DFT (r2SCAN) run on Er2Re3Si5 (P4/mnc) finished: N_5d(EF) of Er in states/(eV·Er atom) = 0.35, N_5d(EF) of Re in states/(eV·Re atom) = 0.64, N_3p(EF) of Si in states/(eV·Si atom) = 0.13
DFT (r2SCAN) run on SrCuGa2Al (I-4m2) finished: N_4d(EF) of Sr in states/(eV·Sr atom) = 0.33, N_3d(EF) of Cu in states/(eV·Cu atom) = 0.11, N_4s(EF) of Ga in states/(eV·Ga atom) = 0.027, N_4p(EF) of Ga in states/(eV·Ga atom) = 0.40, N_3p(EF) of Al in states/(eV·Al atom) = 0.19
r2SCAN+U run on EuV(PO4)2 (C2/m) finished: N_5d(EF) of Eu in states/(eV·Eu atom) = 0.014, N_4f(EF) of Eu in states/(eV·Eu atom) = 4.74, N_3d(EF) of V in states/(eV·V atom) = 2.54, N_3p(EF) of P in states/(eV·P atom) = 0.017, N_2p(EF) of O in states/(eV·O atom) = 0.11
DFT (r2SCAN) run on Sr2NiIr3Sb4 (P-4m2) finished: N_4d(EF) of Sr in states/(eV·Sr atom) = 0.37, N_3d(EF) of Ni in states/(eV·Ni atom) = 0.83, N_5d(EF) of Ir in states/(eV·Ir atom) = 0.60, N_5s(EF) of Sb in states/(eV·Sb atom) = 0.030, N_5p(EF) of Sb in states/(eV·Sb atom) = 0.36
DFT (r2SCAN) run on Ta4Rh3Pd9 (P-6m2) finished: N_5d(EF) of Ta in states/(eV·Ta atom) = 0.50, N_4d(EF) of Rh in states/(eV·Rh atom) = 0.17, N_4d(EF) of Pd in states/(eV·Pd atom) = 0.11
DFT (r2SCAN) run on Ir3Si2 (P-3m1) finished: N_5d(EF) of Ir in states/(eV·Ir atom) = 0.20, N_3p(EF) of Si in states/(eV·Si atom) = 0.084
DFT (r2SCAN) run on Sc4AlC2S (P-6m2) finished: N_3d(EF) of Sc in states/(eV·Sc atom) = 0.27, N_3p(EF) of Al in states/(eV·Al atom) = 1.09, N_2p(EF) of C in states/(eV·C atom) = 0.024, N_3p(EF) of S in states/(eV·S atom) = 0.003
DFT (r2SCAN) run on Y3HfRu4 (R-3m) finished: N_4d(EF) of Y in states/(eV·Y atom) = 0.37, N_5d(EF) of Hf in states/(eV·Hf atom) = 0.40, N_4d(EF) of Ru in states/(eV·Ru atom) = 0.46
DFT (r2SCAN) run on Ta3MnRu2 (Cmmm) finished: N_5d(EF) of Ta in states/(eV·Ta atom) = 0.61, N_3d(EF) of Mn in states/(eV·Mn atom) = 1.13, N_4d(EF) of Ru in states/(eV·Ru atom) = 0.55
DFT (r2SCAN) run on Cu2Ge (I4/mmm) finished: N_3d(EF) of Cu in states/(eV·Cu atom) = 0.098, N_4s(EF) of Ge in states/(eV·Ge atom) = 0.068, N_4p(EF) of Ge in states/(eV·Ge atom) = 0.38
r2SCAN+U run on Ba4Bi3NiO12 (Im-3m) finished: N_5d(EF) of Ba in states/(eV·Ba atom) = 0.002, N_6s(EF) of Bi in states/(eV·Bi atom) = 0.13, N_6p(EF) of Bi in states/(eV·Bi atom) = 0.015, N_3d(EF) of Ni in states/(eV·Ni atom) = 0.052, N_2p(EF) of O in states/(eV·O atom) = 0.075
DFT (r2SCAN) run on Sc4S3 (Cmmm) finished: N_3d(EF) of Sc in states/(eV·Sc atom) = 0.72, N_3p(EF) of S in states/(eV·S atom) = 0.041